DFT results

| formula | case | theory | μ [D] |
|---|---|---|---|
| gaseous ZrCl4(PMe3) | name: tetrachloro(trimethylphosphine)zirconium | ωB97M-V without VV10//ωB97X-D3(BJ) | 6.35 |